{"formula": "Cd3ZnSe4", "sg": "R3m", "case": "on the lattice of Cd3ZnS4", "xc": "HSE06", "computed band gap [eV]": 1.9}
{"formula": "ordered SrSe₀.₂₅S₀.₅Te₀.₂₅", "sg": "Pmmm, No. 47", "xc": "PET-MAD-S 1.6 (machine-learned potential)", "volume [Å³/atom]": 31}
{"formula": "ordered Zr₂.₅Ti₀.₅Sn", "sg": "I4/mmm, No. 139", "xc": "r2SCAN+SOC", "density of states within about 0.4 eV of the Fermi level [states/eV per atom]": 1.173}
{"formula": "SrMgAg2Si2", "sg": "P-3m1", "xc": "PBEsol", "bulk modulus [GPa]": 69}
{"formula": "Ba2Zn2AsSbF2", "sg": "P4mm", "case": "-0.5% uniaxial strain along [100]", "xc": "r²SCAN", "lattice constant c [Å]": 9.736, "density [g/cm³]": 5.836, "mean distance to the nearest neighbour [Å]": 2.638, "shortest distance from F to its first shell of neighbours [Å]": 2.631, "longest distance from F to its first shell of neighbours [Å]": 2.656, "mean transverse strain [%]": 0.142}
{"formula": "BaMo₂O₄", "sg": "Imma, No. 74", "xc": "r2SCAN0", "remark": "doubtful: it relaxed to a cell whose proportions differ from the given one's by over 8%", "computed band gap [eV]": 3.9}
{"formula": "Ga₇As₂Sb₅", "sg": "R3m, No. 160", "xc": "PET-OMAD-S+D3(BJ) (machine-learned potential)", "volume [Å³/atom]": 26}
{"formula": "PtPd₂Ga", "sg": "Fmmm, No. 69", "xc": "r2SCAN+SOC", "density of states within about 0.4 eV of the Fermi level [states/eV per atom]": 0.527}